Calculations on a substitutional Au impurity at the Ir site (Au_Ir) in A15 Ti3Ir (1-in-8 replacement) with N12 yield an energy of substitution of 1.0 eV.

With PET-MAD-S 1.6 (machine-learned potential), we obtain for Li substituting for Sb in rhombohedral Sb (space group R-3m) (1 in 32) an energy of substitution of -0.2 eV.

Calculations on a substitutional Cd impurity at the Fe site (Cd_Fe) in Heusler FeCo2Ga (1-in-8 replacement) with PET-OMat-S (machine-learned potential) yield an energy of substitution of 1.6 eV.

Calculations on a substitutional Sb impurity at the As site (Sb_As) (next to 1 As and 3 Re) in Re3As7 (space group Im-3m, no. 229) (1-in-28 replacement) with LDA (remark: doubtful: it includes the strain energy of another functional's geometry) yield an energy of substitution of 0.6 eV.

Calculations on a substitutional Pb impurity at the Ga site (Pb_Ga) in D03 Fe3Ga (1-in-8 replacement) with r2SCAN yield an energy of substitution of 2.3 eV.

Calculations on a substitutional C impurity at the In site (C_In) in β-indium(II) selenide (1-in-16 replacement) with r2SCAN+D3(BJ) yield an energy of substitution of 5.5 eV.

Calculations on a substitutional Au impurity at the Mg site (Au_Mg) in Mg6SiO8 (space group Fm-3m, no. 225) (1-in-12 replacement) with r2SCAN yield an energy of substitution of 8.5 eV.

With PBEsol, we obtain for a substitutional In impurity at the Si site (In_Si) in BaSiSe3 (space group C2/m, no. 12) (1-in-8 replacement) an energy of substitution of 1.4 eV.

With PET-OMat-S+D3(BJ) (machine-learned potential), we obtain for a substitutional Cd impurity at the Hg site (Cd_Hg) in AgHg2TlS4 (space group I-42m, no. 121) (1-in-8 replacement) an energy of substitution of -0.9 eV.

Calculations on a substitutional Hg impurity at the In site (Hg_In) in In4AlAs5 (space group I-4, no. 82) (1-in-16 replacement) with r2SCAN+D3(BJ)-ATM+SOC (remark: doubtful: it includes the strain energy of another functional's geometry) yield an energy of substitution of 1.5 eV.

Calculations on a substitutional N impurity at the O site (N_O) (5-fold site) in Rb3FeO3 (space group C2/m, no. 12) (1-in-12 replacement) with r2SCAN+rVV10 yield an energy of substitution of 3.9 eV.

Calculations on a substitutional Li impurity at the Na site (Li_Na) in disodium acetylide (space group Immm, no. 71) (1-in-16 replacement) with WC (remark: doubtful: it includes the strain energy of another functional's geometry) yield an energy of substitution of -0.1 eV.